transition-state theory on HSE06-D3(BJ)//r2SCAN+rVV10 gives the etch step (*N)SiF3 + HF(g) → *NH + SiF4(g) (HF breaking the last Si-N back bond, with a neighbouring group of the surface as the proton's relay; once the site has reacted with 2 HF) on amorphous Si3N4 with 4.3 NH2 and 4.3 NH per nm² (at the Si that starts bonded to F at 1.57, F at 1.58, F at 1.59 and N at 1.68 Å, whose 1.68 Å bond breaks, 1.16 nm² cell) (remark: r2SCAN+rVV10 missed its lab check on barriers; a higher saddle may lie on the way; its edge-sharing tetrahedra may be unusually reactive; one patch of a glass that a learned potential made; one site of one small amorphous model; the reference surface relaxed to a lower form; the surface is metastable, as it has a lower form) a log₁₀[r(1 Torr, 250 °C)/s⁻¹] for reaction from the gas phase (r per free site) of 3.5, a log₁₀[r(1 Torr, 600 °C)/s⁻¹] for reaction from the gas phase (r per free site) of 2.7, a decadic logarithm of the barrier-crossing rate constant in s⁻¹ from the adsorbed state at 25 °C of 2.4, a decadic logarithm of the barrier-crossing rate constant in s⁻¹ from the adsorbed state at 250 °C of 6.4 and a decadic logarithm of the barrier-crossing rate constant in s⁻¹ from the adsorbed state at 600 °C of 8.5.
transition-state theory on rev-vdW-DF2//r2SCAN+rVV10 gives the reaction SiH4(g) → SiH3* + H* (dissociative adsorption; SiH3 goes to the Al atom and H to the N atom) at two top atoms that face each other across a trough (bare Al and bare N) on unpassivated clean AlN(10-10) surface (1.23 nm² surface cell) (remark: r2SCAN+rVV10 missed its lab check on barriers) a log10 of the gas-surface reaction rate in s⁻¹ per free site at a reactant gas pressure of 1 Torr and 1100 °C of 3.3, a log10 of the gas-surface reaction rate in s⁻¹ per free site at a reactant gas pressure of 1 Torr and 1350 °C of 3.4, a log10 of the gas-surface reaction rate in s⁻¹ per free site at a reactant gas pressure of 1 Torr and 1600 °C of 3.5, a log k (base 10, s⁻¹) referenced to the adsorbed state, T = 1100 °C of 10.8 and a log k (base 10, s⁻¹) referenced to the adsorbed state, T = 1350 °C of 11.1.
transition-state theory on r2SCAN+rVV10 predicts that the etch step (*O)2SiF2 + ClF3(g) → (*O)SiF3 + *OClF2 (ClF3 breaking the Si-O back bond) on α-quartz SiO2(0001) with 9.7 geminal silanols per nm² (1.44 nm² cell) (remark: this method missed its lab check on barriers; a lower path may exist) has a log₁₀[r(1 Torr, 25 °C)/s⁻¹] for reaction from the gas phase (r per free site) of -13.9, a log₁₀[r(1 Torr, 250 °C)/s⁻¹] for reaction from the gas phase (r per free site) of -7.9, a log₁₀[r(1 Torr, 600 °C)/s⁻¹] for reaction from the gas phase (r per free site) of -4.4, a decadic logarithm of the barrier-crossing rate constant in s⁻¹ from the adsorbed state at 25 °C of -12.7, a decadic logarithm of the barrier-crossing rate constant in s⁻¹ from the adsorbed state at 250 °C of -2.4 and a decadic logarithm of the barrier-crossing rate constant in s⁻¹ from the adsorbed state at 600 °C of 3.0.
transition-state theory on RPBE//r2SCAN+rVV10 predicts that the reaction H2(g) + CH3* → H* + CH4(g) (exchange with a surface group; the molecule's H atom bonds to the surface group's C atom, and the rest of the molecule stays on the surface) at a surface Ga atom on otherwise clean GaSb(110) (a neighbouring Sb bears H, 1.58 nm² cell) (remark: not checked against measurements) has a log10 of the gas-surface reaction rate in s⁻¹ per free site at a reactant gas pressure of 1 Torr and 400 °C of -8.8, a log10 of the gas-surface reaction rate in s⁻¹ per free site at a reactant gas pressure of 1 Torr and 550 °C of -6.6 and a log10 of the gas-surface reaction rate in s⁻¹ per free site at a reactant gas pressure of 1 Torr and 700 °C of -5.0.
transition-state theory on RPBE//r2SCAN+rVV10 gives the reaction O-H* + SiCl4 → O-SiCl3* + HCl (first ligand exchange) on hydroxylated β-phase Ga2O3(010) surface, with terminal and bridging OH densities of 5.8 and 5.8 nm⁻² (1.37 nm² supercell) (remark: r2SCAN+rVV10 missed its lab check on barriers; a higher saddle may lie on the way) a log10 of the pseudo-first-order rate constant (s⁻¹) for reaction of a free site with the gas at 1 Torr and 100 °C of -11.8, a log10 of the pseudo-first-order rate constant (s⁻¹) for reaction of a free site with the gas at 1 Torr and 200 °C of -9.1, a log10 of the pseudo-first-order rate constant (s⁻¹) for reaction of a free site with the gas at 1 Torr and 300 °C of -7.3 and a log10 of the pseudo-first-order rate constant (s⁻¹) for reaction of a free site with the gas at 1 Torr and 400 °C of -6.1.
transition-state theory on RPBE//r2SCAN+rVV10 gives the etch step (*Si)2GeCl2 + HCl(g) → (*Si)GeCl3 + *SiH (HCl breaking the Ge-Si back bond; once the site has reacted with 1 HCl) on Cl/Si0.5Ge0.5(100)-(2×1) at a coverage of one Cl on each dimer atom (at the Ge atom initially bonded to two Cl (2.17, 2.19 Å) and two Si (2.41, 2.43 Å), 2.43 Å bond cleaved, 1.22 nm² surface cell) (remark: r2SCAN+rVV10 missed its lab check on barriers; includes the strain of a crowded layer; one random arrangement of the alloy) a log₁₀[r(1 Torr, 25 °C)/s⁻¹] for reaction from the gas phase (r per free site) of -32.9, a log₁₀[r(1 Torr, 250 °C)/s⁻¹] for reaction from the gas phase (r per free site) of -17.6 and a log₁₀[r(1 Torr, 600 °C)/s⁻¹] for reaction from the gas phase (r per free site) of -9.3.
transition-state theory on rev-vdW-DF2//r2SCAN+rVV10 predicts that the reaction Ga(CH3)3(g) → Ga(CH3)2* + CH3* (dissociative adsorption; Ga(CH3)2 goes to the As atom and CH3 to the Ga atom) at two bonded surface atoms (bare Ga and bare As) on clean GaAs(111)A-2×2 (1.66 nm² cell) (remark: r2SCAN+rVV10 missed its lab check on barriers) has a log10 of the gas-surface reaction rate in s⁻¹ per free site at a reactant gas pressure of 1 Torr and 400 °C of 0.7, a log10 of the gas-surface reaction rate in s⁻¹ per free site at a reactant gas pressure of 1 Torr and 550 °C of 0.4, a log10 of the gas-surface reaction rate in s⁻¹ per free site at a reactant gas pressure of 1 Torr and 700 °C of 0.3, a log k (base 10, s⁻¹) referenced to the adsorbed state, T = 400 °C of 9.7, a log k (base 10, s⁻¹) referenced to the adsorbed state, T = 550 °C of 10.0 and a log k (base 10, s⁻¹) referenced to the adsorbed state, T = 700 °C of 10.2.
transition-state theory on RPBE//r2SCAN+rVV10 predicts that the etch step (*Si)Si(OH)3 + H2O2(g) → *Si(OH) + Si(OH)4(g) (H2O2 breaking the last Si-Si back bond; once the site has reacted with 2 H2O) on (110)-oriented silicon in which every top surface atom carries one H atom (1.25 nm² surface cell) (remark: r2SCAN+rVV10 missed its lab check on barriers; a lower path may exist) has a log₁₀[r(1 Torr, 25 °C)/s⁻¹] for reaction from the gas phase (r per free site) of -20.4, a log₁₀[r(1 Torr, 250 °C)/s⁻¹] for reaction from the gas phase (r per free site) of -11.3, a log₁₀[r(1 Torr, 600 °C)/s⁻¹] for reaction from the gas phase (r per free site) of -6.3 and a decadic logarithm of the barrier-crossing rate constant in s⁻¹ from the adsorbed state at 25 °C of -11.2.
transition-state theory on rev-vdW-DF2//r2SCAN+rVV10 predicts that the etch step (*Ge)2GeI2 + HI(g) → (*Ge)GeI3 + *GeH (HI breaking the Ge-Ge back bond; once the site has reacted with 1 HI) on (2×1)-reconstructed Ge(100) surface with each dimer atom capped by a single H (1.28 nm² surface cell) (remark: r2SCAN+rVV10 missed its lab check on barriers; a lower path may exist) has a log₁₀[r(1 Torr, 25 °C)/s⁻¹] for reaction from the gas phase (r per free site) of -10.8, a log₁₀[r(1 Torr, 250 °C)/s⁻¹] for reaction from the gas phase (r per free site) of -4.9, a log₁₀[r(1 Torr, 600 °C)/s⁻¹] for reaction from the gas phase (r per free site) of -1.6, a decadic logarithm of the barrier-crossing rate constant in s⁻¹ from the adsorbed state at 25 °C of -5.2, a decadic logarithm of the barrier-crossing rate constant in s⁻¹ from the adsorbed state at 250 °C of 2.3 and a decadic logarithm of the barrier-crossing rate constant in s⁻¹ from the adsorbed state at 600 °C of 6.3.
transition-state theory on HSE06-D3(BJ)//r2SCAN+rVV10 gives the etch step CF3I(g) → CF3 (on 1 O) + I (on 1 Ge) (CF3I breaking its C-I bond) on pristine rutile GeO2(110) (1.07 nm² surface cell) (remark: not checked against measurements; sensitive to the slab's thickness) a log₁₀[r(1 Torr, 250 °C)/s⁻¹] for reaction from the gas phase (r per free site) of -10.6, a log₁₀[r(1 Torr, 600 °C)/s⁻¹] for reaction from the gas phase (r per free site) of -5.7, a decadic logarithm of the barrier-crossing rate constant in s⁻¹ from the adsorbed state at 25 °C of -19.9, a decadic logarithm of the barrier-crossing rate constant in s⁻¹ from the adsorbed state at 250 °C of -5.9 and a decadic logarithm of the barrier-crossing rate constant in s⁻¹ from the adsorbed state at 600 °C of 1.5.
transition-state theory on rev-vdW-DF2//r2SCAN+rVV10 predicts that the reaction CH3(g) + H* → CH4(g) (abstraction by a radical) at a surface N atom on H-covered GaN(000-1) (H on three top atoms in four, 1.05 nm² cell) (remark: r2SCAN+rVV10 missed its lab check on barriers) has a log10 of the gas-surface reaction rate in s⁻¹ per free site at a reactant gas pressure of 1 Torr and 700 °C of 3.3, a log10 of the gas-surface reaction rate in s⁻¹ per free site at a reactant gas pressure of 1 Torr and 900 °C of 3.5 and a log10 of the gas-surface reaction rate in s⁻¹ per free site at a reactant gas pressure of 1 Torr and 1100 °C of 3.6.
transition-state theory on RPBE//r2SCAN+rVV10 gives the etch step CHF3(g) → CF (on 3 Ta) + F (on 1 Ta) + F (on 3 Ta) + H (on 1 Ta), where that H hasn't left its own atom, but only leans on the surface (CHF3 breaking its C-F bond) on Ta-terminated θ-TaN(0001) surface, free of adsorbates (0.89 nm² surface cell) (remark: not checked against measurements; a structure isn't fully relaxed; its electronic state is in doubt; the surface is metastable, as it has a lower form) a log10 of the rate of passing over the activation barrier in s⁻¹ per available site, gas reactant at 1 Torr, 25 °C of -17.5, a log10 of the rate of passing over the activation barrier in s⁻¹ per available site, gas reactant at 1 Torr, 250 °C of -8.8 and a log10 of the rate of passing over the activation barrier in s⁻¹ per available site, gas reactant at 1 Torr, 600 °C of -3.9.
transition-state theory on r2SCAN+rVV10 predicts that the reaction AsH3(g) + H* → AsH2* + H2(g) (exchange with a surface group; the two bonds swap partners) at a surface Sn atom next to Ge on H-passivated Ge(001)-(2×1) (2.56 nm² surface cell) (remark: not checked against measurements) has a log10 of the gas-surface reaction rate in s⁻¹ per free site at a reactant gas pressure of 1 Torr and 300 °C of -8.5, a log10 of the gas-surface reaction rate in s⁻¹ per free site at a reactant gas pressure of 1 Torr and 400 °C of -6.7, a log10 of the gas-surface reaction rate in s⁻¹ per free site at a reactant gas pressure of 1 Torr and 500 °C of -5.5 and a log k (base 10, s⁻¹) referenced to the adsorbed state, T = 300 °C of -0.1.
transition-state theory on HSE06-D3(BJ)//r2SCAN+rVV10 predicts that the reaction Si-H* + ZnEt2 → Si-ZnEt* + C2H6 (ligand exchange on a hydrogen-ended surface) on 4H-SiC(0001), with one H on each top Si atom (0.98 nm² supercell) (remark: not checked against measurements; on the hexagonally stacked one of this polytype's two terraces) has a log10 of the pseudo-first-order rate constant (s⁻¹) for reaction of a free site with the gas at 1 Torr and 100 °C of -15.2, a log10 of the pseudo-first-order rate constant (s⁻¹) for reaction of a free site with the gas at 1 Torr and 200 °C of -11.6, a log10 of the pseudo-first-order rate constant (s⁻¹) for reaction of a free site with the gas at 1 Torr and 300 °C of -9.3, a log10 of the pseudo-first-order rate constant (s⁻¹) for reaction of a free site with the gas at 1 Torr and 400 °C of -7.7, a decadic logarithm of the unimolecular rate constant (s⁻¹) for reaction of the adsorbed complex at 100 °C of -10.3 and a decadic logarithm of the unimolecular rate constant (s⁻¹) for reaction of the adsorbed complex at 200 °C of -5.4.
transition-state theory on HSE06-D3(BJ)//r2SCAN+rVV10 predicts that the reaction OH* + HCOOH → O2CH* + H2O (surface group's replacement) on hydroxylated rutile-phase SnO2(110) bearing 4.7 terminal and 4.7 bridging OH groups per nm² (1.29 nm² surface cell) (remark: not checked against measurements; sensitive to the slab's thickness) has a log10 of the gas-surface reaction rate in s⁻¹ per free site at a reactant gas pressure of 1 Torr and 100 °C of -4.7, a log10 of the gas-surface reaction rate in s⁻¹ per free site at a reactant gas pressure of 1 Torr and 200 °C of -3.6, a log10 of the gas-surface reaction rate in s⁻¹ per free site at a reactant gas pressure of 1 Torr and 300 °C of -2.9, a log10 of the gas-surface reaction rate in s⁻¹ per free site at a reactant gas pressure of 1 Torr and 400 °C of -2.4, a log k (base 10, s⁻¹) referenced to the adsorbed state, T = 100 °C of -3.3 and a log k (base 10, s⁻¹) referenced to the adsorbed state, T = 200 °C of -0.1.
transition-state theory on rev-vdW-DF2//r2SCAN+rVV10 gives the ligand transfer F* + HCl → Cl* + HF, which hands Cl to a top Hf atom (originally bonded to 6 F) on HfF4 surface with (-111) orientation (1.78 nm² surface cell) (remark: r2SCAN+rVV10 missed its lab check on barriers; the barrier may be largely the molecule's release from another site; the products lie above the transition state) a log10 of the rate of passing over the activation barrier in s⁻¹ per available site, gas reactant at 1 Torr, 150 °C of 2.0, a log10 of the rate of passing over the activation barrier in s⁻¹ per available site, gas reactant at 1 Torr, 250 °C of 2.0, a log10 of the rate of passing over the activation barrier in s⁻¹ per available site, gas reactant at 1 Torr, 350 °C of 2.1, a common logarithm of the elementary-step rate constant in s⁻¹ at 150 °C, referenced to the adsorbed state of 9.2, a common logarithm of the elementary-step rate constant in s⁻¹ at 250 °C, referenced to the adsorbed state of 9.9 and a common logarithm of the elementary-step rate constant in s⁻¹ at 350 °C, referenced to the adsorbed state of 10.4.